Calculated properties

Calculations on In2Mg6N (P4/mmm) with MACE-MPA-0 (machine-learned potential) (remark: without LO-TO splitting) yield a highest phonon wavenumber at q = 0 (without LO–TO splitting) of 391 cm-1.